PBE run on AuHgSn8 (C222), +0.8% uniaxial strain along [100] finished: calculated Eg = 0.00 eV
PET-OMat-S (machine-learned potential) run on W3Mo3Co7 (R3m) finished: V/N = 12.7 A^3/atom
PBEsol run on Pt3Pd (Cmmm), uniaxial [100] strain of -0.5% finished: unit-cell parameter a = 5.510 Å, lattice constant b = 7.833 Å, unit-cell parameter c = 2.757 Å, density ρ = 19.30 g cm⁻³, average distance from each atom to its closest neighbor = 2.755 Å, d_min(Pd–first shell) = 2.755 Å
HSE06 run on GeSe, freestanding sheet, strained +1.5% along both in-plane axes finished: calculated Eg = 1.67 eV
WC run on CrTiCN (Cm) (remark: doubtful: it includes the strain energy of another functional's geometry) finished: E_f = -0.83 eV atom⁻¹
PBEsol run on LuAl3C3 (P63/mmc) finished: density ρ = 5.760 g cm⁻³, average distance from each atom to its closest neighbor = 2.081 Å, unit-cell parameter a = 3.382 Å, unit-cell parameter c = 16.99 Å, average Lu-site bond length (6 nearest neighbors) = 2.475 Å
PET-OMat-S (machine-learned potential) run on GaAlSbBi (P3m1), (0001) in-plane biaxial strain of +0.75% finished: softest optical mode frequency at q = 0 (negative if unstable) = 35.96 cm^-1
PBE run on CoCu (R-3m) (remark: doubtful: it includes the strain energy of another functional's geometry) finished: E_f = 0.16 eV atom⁻¹
LDA run on Li2PdCd (Fm-3m), in the unit cell of Li2PdAg finished: softest optical mode frequency at q = 0 (negative if unstable) = 127.7 cm^-1
PBE+D3 run on Zn2AgBiO4 (Pmc21), (001) in-plane biaxial strain of +4.5% finished: density of electronic states g(E) within roughly 0.4 eV on either side of the Fermi level = 0.335 states/eV per atom
r2SCAN run on WMo3O12, sheet, -2% biaxial strain in its plane finished: average electron effective mass = 0.45 m₀
PBEsol run on WGeSi (I4mm) finished: V/N = 14.2 A^3/atom
r²SCAN+D3(BJ) run on Cu2ZnSnO4 (P4mm) finished: E_f = -0.92 eV atom⁻¹
optB88-vdW run on PbSnTi2O6 (P4/mmm) (remark: doubtful) finished: average electron effective mass = 0.69 m₀
PBE+D3(BJ) run on GeSiC2 (P-6m2), at 4 GPa finished: V/N = 13.7 A^3/atom
HSE06@PBE run on SnPbZr2O6 (Pmm2), uniaxial [010] strain of +0.75% finished: calculated Eg = 2.49 eV
HSE06@PBE run on Sn3ZnO4 (Cm) finished: calculated Eg = 2.09 eV
PBE run on Pt2Si3 (P63/mmc), (0001) in-plane biaxial strain of -1.6% finished: perpendicular strain ε⊥ along the (0001) normal = 0.971 %
r²SCAN+D3(BJ)-ATM run on HfNF (F-43m), uniaxial [111] strain of -3.6% finished: average ε∞ = 5.605
PET-OMat-S (machine-learned potential) run on ordered Sn0.5Ge0.5Se0.5Te0.5 (P4/mmm) finished: V/N = 27.9 A^3/atom
PBE run on Ca3GeN (Pm-3m) finished: calculated Eg = 0.00 eV
PBE run on TaSi4Ge5 (Cm) finished: density of electronic states g(E) within roughly 0.2 eV on either side of the Fermi level = 0.441 states/eV per atom
r²SCAN+rVV10 run on Be3HgO4 (I-42m) finished: V/N = 8.9 A^3/atom
LDA run on Ru2IrNi (P2/m), pressurized to 10 GPa finished: V/N = 12.4 A^3/atom
r2SCAN run on KNiF4 (C2/m) finished: net magnetic moment μ = 0.08 μ_B/atom
r²SCAN0 run on ordered Mg0.75Cd0.25F2 (Amm2) finished: calculated Eg = 8.30 eV
HSE06@PBE run on wolframite-type ZnWO4 finished: calculated Eg = 4.64 eV
PBE run on TaV2N3 (P-6m2) finished: E_f = -1.12 eV atom⁻¹
PBEsol run on ordered Ca0.5Sr0.5SnO3 (P4/mmm) finished: density ρ = 5.791 g cm⁻³, unit-cell parameter c = 4.042 Å
PW91 run on SnC5Si2 (P3m1) finished: density of electronic states g(E) within roughly 0.2 eV on either side of the Fermi level = 0.113 states/eV per atom
PBE run on Al2Ga2N3As (Cm) finished: Al-site bond distance averaged over the first neighbor shell = 2.002 Å
PBE run on NbCoNiAl (P4mm) finished: softest optical mode frequency at q = 0 (negative if unstable) = 155.2 cm^-1